Computed values

r2SCAN+rVV10 gives a free-standing (111) film of 5 cation layers cut from polar orthorhombic (Pca21) ZrO2 (polar axis c, at -3% biaxial strain, bare, faces named by its polarization as cut) (remark: not checked against measurements) an excess energy of the equally strained parent bulk over the zero-strain bulk monoclinic polymorph (P21/c) of 114.3 meV per cation. r2SCAN on r2SCAN+rVV10 geometries predicts that reacted HCOOH (split into CHO2 (on Ru) and H (on Ru)) on clean Ru(0001) surface (0.99 nm⁻² coverage) (remark: other products may be lower) has an adsorbate-modified work function of 4.69 eV. scalar-relativistic CCSD(T) gives a neutral Co atom interacting with a neutral Xe atom in vacuum (lowest-lying state found, central collision (b = 0), energy in the centre-of-mass frame) (remark: not checked against measurements; less sure, as one determinant describes the pair poorly) a distance of closest approach at 1 eV of 2.375 angstrom, a distance of closest approach at 3 eV of 1.989 angstrom and a distance of closest approach at 100 eV of 1.104 angstrom. CCSD(T)//ωB97X-D3(BJ) predicts that the unimolecular decomposition of PHF(g) to PF(g) and H(g) (remark: not checked against measurements) has a ΔE_diss(0 K) of 3.05 eV. r2SCAN predicts that interstitial N2 in amorphous In-Ga-O (In:Ga = 1:2) (site next to a void, relaxing at q = 0 to an N2 molecule with no N–metal bonds, Fermi level at the CBM, referenced to gas-phase N2) (remark: a learned potential made the glass; not checked against measurements; without dispersion; one site in one model) has a formation energy in charge state 0 of 1.21 eV. harmonic transition-state theory on rev-vdW-DF2 gives the elementary step HCO* + * → CH* + O* on Cu(111) (remark: this method missed its lab check on barriers) a log10 of the forward rate constant in s⁻¹ at 200 °C of -3.7, a log10 of the forward rate constant in s⁻¹ at 300 °C of -0.9, a log10 of the forward rate constant in s⁻¹ at 400 °C of 1.0 and a log10 of the reverse reaction rate per site in s⁻¹ at unit coverages and 300 °C of 5.2. HSE06 on r2SCAN+rVV10 geometries gives polar orthorhombic (Pca21) ZrO2 with La on 3.12% of the cation sites and Ta on 3.12% of the cation sites (zero stress, one Zr30LaTaO64 SQS supercell, coherent switching path through the t-phase) (remark: not checked against measurements) a switching barrier Eb of 37.4 meV per formula unit. scalar-relativistic r2SCAN predicts that an isolated pair of neutral Cr and Bi atoms (lowest electronic state found) has a highest occupied orbital eigenvalue εH at 0.7 Å of -4.00 eV, a highest occupied orbital eigenvalue εH at 0.8 Å of -3.98 eV, a highest occupied orbital eigenvalue εH at 0.9 Å of -3.84 eV, a highest occupied orbital eigenvalue εH at 1 Å of -5.01 eV, a highest occupied orbital eigenvalue εH at 1.1 Å of -4.55 eV and a highest occupied orbital eigenvalue εH at 1.2 Å of -4.72 eV. ωB97M-V//ωB97X-D3(BJ) predicts that gaseous Al(iBu)Cl2 (name: dichloro(isobutyl)aluminium) has an Al 3p weight in the excess-electron MO of the relaxed anion of 43 %, an Al 3s weight in the excess-electron MO of the relaxed anion of 26 %, a Cl 3p weight in the excess-electron MO of the relaxed anion of 12 %, a C 2p weight in the excess-electron MO of the relaxed anion of 6 %, a portion of the geometry-optimised anion's extra-electron orbital falling outside the shells occupied in the free atoms of 8 % and a r_rms of the extra electron's orbital in the relaxed anion of 2.1 angstrom. RPBE//rev-vdW-DF2 predicts that Rh(111) with adsorbed BN (remark: the same calculation in rev-vdW-DF2 missed its lab check) has a formation energy relative to BH3(g), NH3(g) and H2(g) of -0.01 eV. ωB97X-D3(BJ) predicts that the pre-reaction complex of the gas-phase oxidative addition MoCl4 + NH3 → MoH(NH2)Cl4 (spin multiplicity 3) has a molar entropy at 298 K and 1 bar referenced to the isolated reactants of -141.4 J/(mol K), a Hirshfeld fragment charge (first reactant) of -0.24 e and an excess of spin-up over spin-down electrons on the first reactant's atoms of 1.97. rev-vdW-DF2 gives the Langmuir–Hinshelwood step Al(CH3)2* + MoOF4* → Al(CH3)2F* + MoOF3* on Mo(110) (remark: this method missed its lab check; only an estimate, as no saddle converged) an E_act vs. separately adsorbed reactants of 0.10 eV. ωB97M-V//r2SCAN+rVV10 gives BMe3 adsorbed on amorphous HfO2 with 6.7 OH per nm² (undissociated, 0.84 molecules/nm²) (remark: not checked against measurements; one small patch, and a learned potential made the glass) an adsorption energy, defined as E(adsorbate/surface) − E(surface) − E(free adsorbate) of -0.84 eV. PBEsol ΔSCF on HSE06 geometries predicts that the mean line of the regular Ga atoms inside the Al0.25Ga0.75N in a stack of Al0.25Ga0.75N grown pseudomorphically on GaN(0001) (remark: one small model of the interface; the alloy is an ordered stand-in; includes this model's interface dipole) has a Ga 2p core-electron binding energy shift (ΔCEBE) from gas-phase GaCl3 (vacuum-level reference) to the solid (GaN VBM reference) of -10.14 eV. r2SCAN+rVV10 predicts that the etch step (*O)SiF3 + H2(g) → *OH + SiHF3(g) (H2 breaking the last Si-O back bond; once the site has reacted with 2 HF) on (101) surface of α-cristobalite SiO2 with a single-silanol density of 4.9 nm⁻² (simulation box with 1.63 nm² in-plane area) has a zero-point energy correction to the barrier relative to the adsorbed reactant of 0.11 eV, a ZPE correction to ETS (referenced to the separated reactants) of 0.15 eV, a zero-point energy correction to the adsorption energy prior to reaction of 0.04 eV and a ΔE_ZPE (separated reactants → separated products) of 0.21 eV. PBEsol predicts that wurtzite AlN with Mg on 12.5% of the cation sites and Ti on 12.5% of the cation sites (stress-free, one quasi-random Al36Mg6Ti6N48 cell) has a static dielectric constant in the c-plane, strain-clamped of 9.58 and a static dielectric constant along c at fixed strain of 12.33. r2SCAN predicts that Cs5Hg19 (I4/m) (r2SCAN lattice parameters and atomic positions) has an average Fermi velocity of 4.62 ×10⁵ m/s. harmonic transition-state theory on RPBE//rev-vdW-DF2 gives the elementary step ZnF2* + * → ZnF* + F* on W(110) (remark: no saddle, as the path falls straight to the products) a log10 of the reverse reaction rate per site in s⁻¹ at unit coverages and 300 °C of 9.3 and a common logarithm of the reaction probability per molecule striking the surface from the gas at 300 °C of 0.0. PBEsol gives interstitial O at the (211) TB in C11b-type MoSi2 (areal solute density 1/0.85 nm⁻²) (remark: not checked against measurements) a free-surface minus interface segregation energy per solute atom (Rice-Wang, negative = embrittling), with the most stable site on either fracture surface of -3.00 eV. B2GP-PLYP-D3(BJ)//ωB97X-D3(BJ) predicts that neutral loss of CF3 on electron ionization of gaseous Hf(CF3)Cl3 (products: HfCl3⁺ + CF3 + 2 e⁻) (remark: not checked against measurements) has a thermodynamic threshold energy at 0 K of 10.89 eV. r2SCAN gives titanium segregated at the Cu(111)∥Ru(0001) coincidence interface (substituting on the most compressed Cu site, one solute atom per 0.72 nm², matched at 13:12 surface cells, rotated by 16.1°, Ru strained by -2.7% and -2.7%) (remark: not checked against measurements; an idealized interface, with no sites tried inside the Ru) a ΔE_seg (bulk Cu substitutional reference, negative = exothermic segregation) of -0.09 eV. LAK on r2SCAN geometries predicts that a Ga atom (bonded to 4 O; 3.17 Å from the defect) at an O vacancy (charge +2; the missing O was bonded to 1 In and 2 Ga; nearest metals Ga at 2.0 Å, Ga at 2.1 Å, In at 2.2 Å, Ga at 3.2 Å and In at 3.2 Å) in a-InGaO (In:Ga = 3:1) (remark: such values missed their lab check; a learned potential made the glass) has a ⁷¹Ga NMR quadrupolar coupling parameter C_Q of 19.4 MHz. r2SCAN gives an O atom (bonded to 1 In, 1 Ga and 2 Zn; 2.85 Å from the defect) at an O vacancy holding one H (charge -1; as H on metal; the missing O was bonded to 2 In, 1 Ga and 1 Zn; nearest metals Zn at 1.6 Å, Ga at 2.2 Å, In at 2.4 Å, Ga at 3.1 Å and In at 3.3 Å) in amorphous InGaZnO4 (a-InGaZnO4) (remark: such values missed their lab check; a learned potential made the glass; metals trap two of the electrons, and in HSE06 such forms are almost never as stable as charge +1) an oxygen-17 quadrupolar coupling C_Q of 2.64 MHz and an asymmetry parameter of the nuclear quadrupole interaction of 0.47. HSE06 (partly with r2SCAN force constants) + T-matrix predicts that a sodium dopant on a silicon site (Na_Si) in 4H-carborundum (4H, Si(k) site, q = -3) (remark: not checked against measurements; the defect's scattering is probably a little low; a weak resonance can come from the cell's size; from a small supercell, whose images affect the defect strongly) has a frequency of resonant phonon scattering of 6.1 THz. RPBE//r2SCAN+rVV10 gives the reaction Cu(CH3)2* → Cu vacancy + Cu(CH3)2(g) at a top Cu atom (originally bonded to 4 Cl) on CuCl2(001) (1.67 nm² cell) (remark: not checked against measurements; a lower magnetic state may exist; a state may be metastable; an electron also moves, which the equation doesn't show; its electronic state is in doubt) an E_des of the etch product of 1.65 eV. HSE06 on r2SCAN geometries predicts that an O atom (neighbours Ga at 1.84 Å (which has 5 O), Ga at 1.87 Å (5 O), Ga at 1.90 Å (3 O); 3.86 Å from the defect) at an O vacancy holding one H (charge 0; as H on metal; the missing O was bonded to 3 Ga; nearest metals Ga at 1.8 Å, Ga at 2.0 Å, Ga at 2.2 Å, Ga at 3.2 Å and Ga at 3.3 Å) in amorphous Ga2O3 (a-Ga2O3) (remark: not checked against measurements; a learned potential made the glass; this form is never the stable one in HSE06) has a ¹⁷O isotropic hyperfine coupling constant of -53.7 MHz, a smallest-magnitude principal value of the ¹⁷O hyperfine tensor of -45.0 MHz, a ¹⁷O hyperfine principal value (intermediate in magnitude) of -45.2 MHz and an oxygen-17 principal hyperfine parameter A of largest magnitude of -70.8 MHz. PBEsol with a finer k-mesh on r2SCAN+rVV10 geometries gives the Ru/o-Hf0.5Zr0.5O2/Ru stack in short circuit ((111)-oriented Pca2_1 film, (0001)-oriented metal) (6 cation layers, ordered alloy, hcp Ru strained to match the film, abrupt interfaces, single domain, P referenced to cubic fluorite, 1/2 extra N per outermost cation at the top interface, P pointing toward that interface) (remark: the same calculation in HSE06 missed its lab check) a φBn at the interface where P points from the electrode into the film of 1.61 eV, a conduction-band offset from the electrode Fermi level (P toward the interface) of 1.90 eV, a Schottky barrier for holes ΦBp (P away from the contact) of 2.42 eV and a hole Schottky barrier height with polarization pointing toward the interface of 2.13 eV. r2SCAN + Boltzmann transport predicts that Si-terminated fluorite NiSi2(111) with one adsorbed Si atom per cell (cut with its top layer 0.78 Å above the next (Ni) layer, 151 Å² surface cell) (remark: this method missed its lab check on pure metals) has a diffusivity of surface scattering, 1 - p (0 if perfectly specular) of 0.662, a resistivity size-effect coefficient per surface, Δρ × t, thick-film limit of 20.08 μΩ cm nm, a cross section for diffuse scattering per defect of 25.2 Å² and an added resistivity × thickness versus the clean surface, scaled to one defect per nm² of 7.63 μΩ cm nm. LAK gives β-molybdenum monoboride (Cmcm) (remark: not checked against measurements) a Sharvin conductance per unit area through the (001) plane of 1.23 ×10¹⁵ S/m², a Sharvin conductance per unit area through the (100) plane of 0.891 ×10¹⁵ S/m², a Sharvin conductance per unit area through the (010) plane of 0.960 ×10¹⁵ S/m², a Sharvin conductance per unit area through the (110) plane of 0.910 ×10¹⁵ S/m², a Sharvin conductance per unit area through the (101) plane of 1.04 ×10¹⁵ S/m² and a Sharvin conductance per unit area through the (011) plane of 1.19 ×10¹⁵ S/m². scalar-relativistic MP2 predicts that a neutral Ar atom interacting with a neutral Xe atom in vacuum (lowest-lying state found, central collision (b = 0), energy in the centre-of-mass frame) (remark: the same calculation in r2SCAN missed its lab check on noble gases' repulsion below 80 eV) has a distance of closest approach at 1 eV of 2.693 angstrom, a distance of closest approach at 3 eV of 2.361 angstrom, a distance of closest approach at 10 eV of 1.961 angstrom, a distance of closest approach at 30 eV of 1.566 angstrom, a distance of closest approach at 100 eV of 1.188 angstrom and a distance of closest approach at 300 eV of 0.874 angstrom. r2SCAN gives a Ga atom (bonded to 4 O; 3.69 Å from the defect) at an O vacancy holding one H (charge +1; as H on metal; the missing O was bonded to 3 Ga; nearest metals Ga at 1.8 Å, Ga at 2.0 Å, Ga at 2.3 Å, Zn at 3.2 Å and Ga at 3.3 Å) in amorphous Ga-Zn oxide (Ga:Zn = 2:1) (remark: such values missed their lab check; a learned potential made the glass; the sign means little, as η is near 1) a ⁷¹Ga NMR quadrupolar coupling parameter C_Q of -10.4 MHz and an asymmetry parameter of the nuclear quadrupole interaction of 0.91. r2SCAN+rVV10 predicts that the etch step *ReCl2 + *Cl → ReCl3(g) (the Re is an adatom, and takes Cl from the terrace) on Re(0001) with 5.7×10¹⁴ cm⁻² Cl adsorbed on the terrace (periodic surface cell, 1.05 nm² in area) has a Bader charge on the reacting Cl atom in the transition state of -0.57 e.